DFT results

A-La₂O₃, vanadium dopant on a La site, total spin moment of 3 μB in the -1 charge state and 4 μB in the -2 charge state, with a metastable structure in the -2 charge state by HISS (remark: the host itself traps this carrier about as well; this method missed its lab check) => (2−/−) defect level above the top of the valence band 5.59 eV, (2−/−) defect level below the bottom of the conduction band 0.31 eV
a single Y adatom on Ru(0001) by transition-state theory on PBEsol with r2SCAN+rVV10's prefactor (remark: the same calculation in r2SCAN+rVV10 missed its lab check on barriers) => k_hop per path along the easiest direction (T = 25 °C) 1e+09 s⁻¹, k_hop per path along the easiest direction (T = 100 °C) 4.7e+09 s⁻¹, k_hop per path along the easiest direction (T = 250 °C) 2.6e+10 s⁻¹, k_hop per path along the easiest direction (T = 400 °C) 6.8e+10 s⁻¹
free-standing (1̄11) slab of monoclinic (P21/c) Hf₀.₅Zr₀.₅O₂ with 6 cation layers, Hf and Zr in alternate planes, 2×1 cell, bare, doped with 1 Si for Hf per 88 Å² cell, dopants in the outermost cation layer by LDA on r2SCAN+rVV10 geometries (remark: the same calculation in r2SCAN+rVV10 missed its lab check) => energy change on moving Si from the middle of the film to this site (negative if favorable) -1.296 eV per Si
monoclinic ZrO2 in P21/c, Ge on Zr's site next to Mg on Zr's site, in its lowest form at each charge by r2SCAN meta-GGA (remark: the pair may not be bound; not checked against measurements) => V_rel (q = -4, E_F = VBM) 15.8 Å³, V_rel (q = -4, E_F = CBM) 15.3 Å³, gradient of formation energy against tensile biaxial strain, (001) plane, charge -4, p-type limit (E_F at VBM) -232 meV/%, slope of defect formation energy vs. tensile strain, uniaxial stress along [100], charge -4, Fermi level at the valence band edge -239 meV/%
amorphous SiO2 with 4.1 OH per nm², band of the Si-O stretch of OH bonded to Si (mixed with the motion of the slab's own bonds; one mode per cell) at the reacting site before the step O-H* + O-Hf(OMe)3* → (O)2Hf(OMe)2* + MeOH (earlier: Hf(OMe)4 monomer binds at O-H and loses OMe as MeOH), 1.5 nm² cell by r2SCAN+rVV10 (remark: such values missed their lab check in r2SCAN+rVV10; one small patch, and a learned potential made the glass) => harmonic frequency 960 1/cm, harmonic frequency ω of the deuterated analog (D for H) 963 1/cm
neutral aqueous hydrolysis of MoO₂(OH)–OMoO₂OH (a cluster mimicking MoO₃) at the Mo–O bond, extra explicit H2O: 6, medium: pure water, reaction: hydrolysis by ωB97M-V/SMD//B3LYP-D4 (remark: this method missed its lab check; the metal has fewer neighbors than in many solids, so may react far more easily than its film; the metal may hold too few waters; ωB97M-V's barriers on metals are below measured ones; forms with a further bridge, which can be much lower, were left out) => largest free energy barrier at 25 °C measured from the reactants or any preceding minimum 48.8 kJ/mol, log₁₀(k_TST/s⁻¹) per bond (pure H₂O, 25 °C) 4.2
[La(C₆H₄O₂)(OH)(H₂O)₄] (solvent: water), pentagonal bipyramidal, singlet, ligand bound by 2 phenolic O; ligand, in any protonation state: catecholate by ωB97M-V/SMD//B3LYP-D4 with 12 explicit outer waters => total charge on the outer waters from IAO population analysis -0.20 e
a-InZnO (In:Zn = 1:3), Zn atom (bonded to 4 O; 2.35 Å from the defect) at interstitial H (charge +1; as a hydroxyl; nearest metals Zn at 2.3 Å, Zn at 2.5 Å, In at 2.6 Å, In at 2.9 Å and Zn at 2.9 Å) by r2SCAN meta-GGA (remark: such values missed their lab check; a learned potential made the glass; includes a lasting rearrangement of the glass) => ⁶⁷Zn quadrupolar coupling constant C_Q 25.5 MHz, asymmetry parameter η of the electric field gradient tensor 0.42
a-GaZnO (Ga:Zn = 2:1), O atom (bonded to 2 Ga and 1 Zn; 3.12 Å from the defect) at an O vacancy (charge 0; the missing O was bonded to 2 Ga and 1 Zn; nearest metals Ga at 1.2 Å, Ga at 1.5 Å, Zn at 2.7 Å, Ga at 3.5 Å and Zn at 3.6 Å) by r2SCAN meta-GGA (remark: not checked against measurements; a learned potential made the glass; includes a lasting rearrangement of the glass; with the core hole its sign may differ) => initial-state ΔBE(O 1s) vs. the O mean in the defect-free film 0.36 eV, initial-state ΔBE(O 1s) vs. the same atom without the defect 0.24 eV
SiHCl₃* → SiHCl₂* + Cl* on the Si-terminated NiSi₂(111) surface with 5.2 CH₂CHCH₂/nm² preadsorbed, periodic surface cell of 1.15 square nanometres by rev-vdW-DF2 (remark: the layer has a lower arrangement that the search missed; the surface itself rearranges; the search may have missed a lower arrangement of the layer; the barrier may be too low, as DFT didn't follow the whole path) => length of the breaking Si-Cl bond in the transition state 2.61 angstrom, modulus of the imaginary harmonic frequency of the transition structure on a rigid slab 119 1/cm, net atomic Bader charges summed over the adsorbate in the transition state -0.54 e, ΔE_ZPE‡ for the forward reaction -0.05 eV
Ir(hfac)(CO)2 adsorbed on Ir(111) precovered with 5.6 NH per nm², 1.61 nm² cell, hfac: hexafluoroacetylacetonate by RPBE//rev-vdW-DF2 (remark: the same calculation in rev-vdW-DF2 missed its lab check on clean surfaces; the layer rearranges into a lower form than its reference; the layer has a lower arrangement that the search missed; the search may have missed a lower arrangement of the layer) => chemisorption or physisorption energy (negative if bound) -0.46 eV
reaction (Cp)* → cyclo[CCHCHCHCH]* + H* on Al-terminated D023-ZrAl3(110) by rev-vdW-DF2 (remark: this method missed its lab check) => E_TS − E_IS, with the adsorbed reactant as initial state 1.22 eV
deprotonation of [Ca(NH₂OH)(H₂O)₇]²⁺ in water to give [Ca(NH₂OH)(OH)(H₂O)₆]⁺ and H⁺, ligand, in any protonation state: hydroxylamine by ωB97M-V/C-PCM//B3LYP-D4 with no outer waters and a literature proton hydration energy (remark: the same calculation in ωB97M-V/SMD missed its lab check) => −log K_a at 25 °C 9.3
2H-AlN, Be–Li defect pair (Be_Al–Li_Al), charge -1, spin 1, about C1 symmetry, nucleus: Al with 4 N at 1.85 to 1.92 Å, 3.09 Å from the atom with the most spin by r2SCAN on HSE06 geometries (remark: the sign means little, as η is near 1) => quadrupole coupling constant C_Q(²⁷Al) 6.23 MHz
SiHCl₃* → SiCl₃* + H* on the Si-terminated CoSi₂(111) surface with 6.3 CH₂CHCH₂/nm² preadsorbed, periodic surface cell of 1.12 square nanometres by harmonic transition-state theory on RPBE//rev-vdW-DF2 (remark: the surface itself rearranges; the barrier may be too high, as the path starts above the reactants' lowest state; the layer rearranges into a higher form than its reference, and a lower one may exist; the search may have missed a lower arrangement of the layer; the barrier may be too low, as DFT didn't follow the whole path; may be too fast, as any rise to the separated fragments isn't counted; the reactant is unbound in this method, so this means little) => log10(k_1/s⁻¹), forward step, T = 200 °C -17.5, log10(k_1/s⁻¹), forward step, T = 300 °C -12.3, log10(k_1/s⁻¹), forward step, T = 400 °C -8.6
bromellite (BeO), vacancy–H defect pair (V_Be–Hᵢ), charge 0, C1 symmetry, local vibrational mode: the only one, mainly a stretch of O-H by r2SCAN meta-GGA (remark: a nearby empty level may soften the modes too much; the neighbours' giving way would lower it by roughly 1%) => 1D anharmonic fundamental frequency along this mode 3142 1/cm, anharmonic first-overtone frequency 6040 1/cm, anharmonically corrected fundamental band position after H-to-D exchange 2333 1/cm, anharmonic H/D frequency ratio 1.347, relative anharmonic shift from the harmonic wavenumber -6.6 %
Si in #227, substitutional Re on the Si site at a perfect screw dislocation, Burgers vector 1/2⟨110⟩, line along ⟨110⟩, core structure: glide set, reconstructed with a double period, one defect per 15.4 Å of line by r2SCAN meta-GGA (remark: not checked against measurements) => core-site defect level (0/-1) above bulk E_v 0.24 eV, 0/-1 charge-state transition energy in the bulk crystal, away from the dislocation, referenced to the bulk valence band edge 0.21 eV
β-Ga2O3 (C2/m) with Nb on 1.67% of the Ga sites (6.3×10²⁰ cm⁻³), periodic array of neutral dopants, site beside 6 O, at the undoped r2SCAN lattice, site symmetry m by r2SCAN meta-GGA (remark: the same calculation in HSE06 missed its lab check; dopant states pin the Fermi level, so the carrier count is an estimate) => [m_opt(SOC) − m_opt(no SOC)]/m_opt(no SOC) for the rigid-band pristine host with the same number of electrons 0.0 %
(001)-oriented tetragonal P4mm PbTiO₃ sandwiched between a SrO-terminated SrRuO₃(001) bottom electrode and a SrO-terminated SrMoO₃(001) top electrode, electrodes shorted, 17 cation planes thick, ending in TiO2, cubic perovskite SrRuO3 and cubic perovskite SrMoO3 strained to fit the film, abrupt single-domain model, polarized away from the top interface, reached by spontaneous reversal from the opposite polarity by r2SCAN+rVV10 (remark: the same calculation in HSE06 missed its lab check; carriers spilled into the film in r2SCAN+rVV10, so barriers and fields reflect a pinned band edge, not the interface) => electron SBH at the interface on the tail side of the polarization vector 0.76 eV, conduction-band offset from the electrode Fermi level (P toward the interface) -0.32 eV, hole barrier height for polarization directed away from the interface 1.21 eV, φ_Bp at the interface where P points from the film into the electrode 2.30 eV
HfO₂/SiO₂ on strained Si₀.₅Ge₀.₅(001) with the in-plane lattice constant of Si, O atom (bonded to 2 Si at 1.65 to 1.66 Å with an angle of 139°; 2.6 Å from the defect's centre; 2.9 Å into the amorphous SiO2 from the Si0.5Ge0.5/SiO2 interface at the channel's upper face) at an O vacancy (charge 0; 2.3 Å into the amorphous SiO2 from the Si0.5Ge0.5/SiO2 interface at the channel's upper face) in a stack by PBEsol ΔSCF on HSE06 geometries (remark: atoms' shifts narrowly missed their lab check; one small model of the interface; the alloy is an ordered stand-in) => O 1s chemical shift relative to the same atom in the absence of the defect -0.39 eV, contribution of initial-state effects to the oxygen 1s XPS shift compared with the same atom without the defect -0.08 eV, O 1s ΔBE, final-state part (with defect minus without, same atom) -0.31 eV
cubic GaP, Mn dopant on a Ga site (Mn_Ga), charge 0, spin 2, about C3v symmetry, nucleus: Ga with 4 P at 2.36 to 2.37 Å, 3.86 Å from the atom with the most spin, mean of 3 alike by PBEsol on HSE06 geometries => net unpaired spin inside the atomic Voronoi polyhedron 0.013 electrons
B4 ZnO, N–Li defect pair (N_O–Liᵢ), charge +1, spin 1/2, about Cs symmetry, nucleus: Zn with 3 O at 1.91 to 2.08 Å, 1 N at 1.96 Å and 1 Li at 2.38 Å, 1.96 Å from the atom with the most spin, mean of 2 alike by HSE06 hybrid DFT => C_Q(⁶⁷Zn) 25.8 MHz, η_Q 0.84, net unpaired spin inside the atomic Voronoi polyhedron 0.007 electrons, PAW-sphere s spin population of the atom -0.005 electrons, l = 1 component of the spin population in the atom's PAW sphere -0.005 electrons, N_d↑ − N_d↓ in the atom's PAW sphere 0.015 electrons
B on Si's site near the interface of SiO2 on Si(001) (model 3), 1.8 Å into the Si from interface 1 by TASK (remark: one site in one model; shallow levels aren't counted) => Fermi-level-independent charge state within the band gap of Si -1 e
non-crystalline In–Ga–Zn oxide with [In]:[Ga]:[Zn] = 1:4:1, Zn atom (bonded to 4 O; 3.76 Å from the defect) at an O vacancy holding one H (charge -1; as H on metal; the missing O was bonded to 1 In, 1 Ga and 1 Zn; nearest metals Ga at 1.5 Å, In at 1.8 Å, Zn at 2.3 Å, In at 3.4 Å and Ga at 3.6 Å) by HSE06 on r2SCAN geometries (remark: such values missed their lab check; a learned potential made the glass; metals trap two of the electrons, and in HSE06 such forms are almost never as stable as charge +1; the sign means little, as η is near 1) => ⁶⁷Zn quadrupolar coupling constant C_Q 21.8 MHz